When the (010) face of SbSc3Te2 (Cmcm) is calculated with r2SCAN+rVV10, the workfunction is 4.09 eV. When Cu16PoS7Se16Si8 (Pm) is calculated with r2SCANh, the net magnetization is 0.00 Bohr magnetons per atom. We ran r²SCAN on a neutral Nb vacancy in monoclinic AlNbO4 (C2/m) (Nb-rich) and found that its defect formation energy is 14.52 eV. When the (01-15) face of AsInTeZn (R3m) is calculated with r2SCAN+rVV10 (remark: may be polar), the surface formation energy is 0.75 J m⁻². When MgGa2SiN4 (Pmn21) (face: (1 0 1)) is calculated with r2SCAN, with faces that a learned potential relaxed and DFT didn't, the 5 nm particle formation energy from slabs optimized with a machine learning potential rather than DFT is -0.794 eV per atom. When Ni on In's site in CdIn2SiAs4 (I-42m) is calculated with the study of a defect (r2SCAN+rVV10, against HSE06's band edges), the mid-gap defect formation energy in the most favourable chemical-potential limit is 1.66 eV. When a Sn-for-Bi substitution (Sn_Bi) in Al5Bi3O12 (Ia-3d) is calculated with the study of a defect (r2SCAN, against HSE06's band edges), the mid-gap defect formation energy in the most favourable chemical-potential limit is 1.83 eV and the ΔH_f of the defect at E_F = E_VBM + E_g/2 on its energetically preferred site, in its most favorable growth limit is 1.83 eV. We ran r2SCAN+rVV10 on a neutral Te-site vacancy (V_Te) in CdPbTe2 (R-3m) (tellurium-rich environment) and found that its defect formation energy is 2.08 eV. When CrTe5 (P2/m) is calculated with r²SCAN, the density is 6.33 g/cm^3, the E_hull (compound itself excluded from the hull) is 64 meV atom⁻¹, the atomisation energy per atom is 2.60 eV per atom and the D(E_F) is 0.25 per eV per atom. We ran HSE06 on ordered Zn4Ta1.875Nb0.125O9 (P3) and found that its theoretical band-gap energy is 4.73 eV. We ran r2SCAN+U on BeCa3Co16O32 (P1) and found that its density is 4.56 g/cm^3 and its E_hull (compound itself excluded from the hull) is 94 meV atom⁻¹. When the (111) face of HoPd3S4 (Pm-3n) is calculated with r²SCAN, the workfunction is 4.76 eV. We ran r2SCAN+rVV10 on Ca5O6Zn (C2/m) and found that its shear modulus of elasticity is 76 GPa and its modulus of elasticity in tension is 190 GPa. When Ag2HgSiTe2Se2 (C2) is calculated with HSE06 with spin-orbit coupling, the difference between the direct and fundamental band gaps (HSE06+SOC) is 0.00 eV and the HSE06 energy gap without minus with spin-orbit interaction is 0.15 eV. We ran r2SCANh on CdCu2S3SeSn (Cm) and found that its enthalpy of formation is -0.55 eV per atom. We ran r2SCAN+rVV10 on Te4TlY (P4/nbm) and found that its enthalpy of formation is -0.82 eV per atom.